Simulation summary

Task: estimate the ωB97M-V//ωB97X-D3(BJ) result for gaseous Ti(OMe)4(OMe2) (name: (dimethyl ether)tetramethoxotitanium).
Answer: E(cation//cation) − E(cation//neutral) -1.11 eV

Q: What does ωB97M-V//ωB97X-D3(BJ) give for gaseous WCl5(NHtBu) (name: (tert-butylamido)pentachlorotungsten) (remark: the ion is at best metastable)?
A: The E(cation//cation) − E(cation//neutral) is -1.01 eV.

Q: What does ωB97M-V//ωB97X-D3(BJ) give for gaseous Zr(NMe2)3(OSiH3) (name: tris(dimethylamido)(siloxo)zirconium)?
A: The E(cation//cation) − E(cation//neutral) is -0.88 eV.

Q: What does ωB97M-V//ωB97X-D3(BJ) give for gaseous Ru(NH2)(hfac)(CO)2 (name: amidodicarbonyl(hexafluoroacetylacetonato)ruthenium)?
A: The E(cation//cation) − E(cation//neutral) is -0.67 eV and the E(anion, optimized) − E(anion, neutral geometry) is -0.65 eV.

Task: estimate the ωB97M-V//ωB97X-D3(BJ) result for gaseous Y(OAc)3 (name: tris(acetato)yttrium).
Answer: E(cation//cation) − E(cation//neutral) -0.86 eV

Task: estimate the ωB97M-V//ωB97X-D3(BJ) result for gaseous NbCl5(NCMe) (name: (acetonitrile)pentachloroniobium).
Answer: E(cation//cation) − E(cation//neutral) -0.98 eV and negative of the anion's reorganization energy from the neutral geometry (anion fragments into a loose complex) -0.58 eV

Task: estimate the ωB97M-V//ωB97X-D3(BJ) result for gaseous WOCl4(thf) (name: tetrachlorooxo(tetrahydrofuran)tungsten) (remark: an electronic state is unsure).
Answer: E(cation//cation) − E(cation//neutral) -1.04 eV

Q: What does ωB97M-V//ωB97X-D3(BJ) give for gaseous CoCp(py) (name: (cyclopentadienyl)(pyridine)cobalt)?
A: The E(cation//cation) − E(cation//neutral) is -0.02 eV.

Task: estimate the ωB97M-V//ωB97X-D3(BJ) result for gaseous La(NMe2)3 (name: tris(dimethylamido)lanthanum).
Answer: E(cation//cation) − E(cation//neutral) -0.65 eV and E(anion, optimized) − E(anion, neutral geometry) -0.10 eV

Task: estimate the ωB97M-V//ωB97X-D3(BJ) result for gaseous Co(EtCp)(OH) (name: (ethylcyclopentadienyl)(hydroxo)cobalt) (remark: a ground state's spin is unsure; spin-contaminated).
Answer: E(cation//cation) − E(cation//neutral) -0.38 eV

Q: What does ωB97M-V//ωB97X-D3(BJ) give for gaseous BH(iPr)2 (name: diisopropylborane)?
A: The E(cation//cation) − E(cation//neutral) is -0.80 eV.

Q: What does ωB97M-V//ωB97X-D3(BJ) give for gaseous Ta(CH2SiMe3)Cl4 (name: tetrachloro(trimethylsilylmethyl)tantalum) (remark: the ion is at best metastable)?
A: The E(cation//cation) − E(cation//neutral) is -1.11 eV.

Q: What does ωB97M-V//ωB97X-D3(BJ) give for gaseous VCl3(NHtBu) (name: (tert-butylamido)trichlorovanadium) (remark: the ion is at best metastable)?
A: The E(cation//cation) − E(cation//neutral) is -0.29 eV.